First-principles data

TaSnS2Se2 [No. 156] | PBE+D3(BJ) | E_f -0.55 eV per atom
LiC [Immm], +1% biaxial strain in the (010) plane | DFT (PBEsol) | electron effective mass m* 0.58 m₀
Bi2RuFeO6 [No. 146] | r2SCAN meta-GGA (remark: doubtful: it includes the strain energy of another functional's geometry) | E_f -1.27 eV per atom
Ca2Y2CSb2 [P-6m2] | PET-MAD-S 1.6 (machine-learned potential) (remark: without LO-TO splitting) | highest optical phonon frequency at Γ 414 cm-1
AlAgCu [Imma] | EAM (force field) | G_H 27.18 GPa | E_Hill 74.80 GPa
Pt2GeSi [No. 123] | DFT (PBE) | D_calc 12.82 g/cm3 | mean nearest-neighbour distance 2.667 Å | lattice constant a 2.989 Å | cell parameter along the c axis 7.118 Å | mean Pt-site bond distance (CN = 13) 2.850 Å
MgZnGa4O8 [No. 216] | MACE-MPA-0 (machine-learned potential) (remark: without LO-TO splitting) | highest optical phonon frequency at Γ 651 cm-1
W3Mn [R-3m] | DFT (PBE) | DOS near E_F (about ±0.2 eV) 0.805 states/eV per atom | average Fermi velocity 4.508 10⁵ m/s | degree of spin polarisation around E_F 38.94 % | maximum local spin moment 1.519 μB